| crystal | space group | case | theory | remark | Fermi contact term for ⁶⁹Ga [MHz] | ⁶⁹Ga anisotropic hyperfine parameter b (A∥ = a + 2b) [MHz] |
|---|---|---|---|---|---|---|
| beta-Ga2O3 | C2/m | Li(Ga)-Sn(Ga) complex, charge +1, spin 1, on the Ga site with 4 O at a mean 1.84 Å and the Ga site with 6 O at a mean 2.00 Å, about Cs symmetry, nucleus: Ga with 4 O at 1.82 to 1.86 Å, 3.31 Å from the atom with the most spin, mean of 2 alike | DD-PBE0 on HSE06 geometries | the isotropic part lacks core polarization | -6.79 | 0.27 |
| alpha-GaN | - | Ir(Ga) center, charge -1, spin 3/2, about C3v symmetry, nucleus: Ga with 4 N at 1.90 to 1.97 Å, 3.15 Å from the atom with the most spin, mean of 3 alike | DD-PBE0 on HSE06 geometries | the isotropic part lacks core polarization | 12.4 | -0.86 |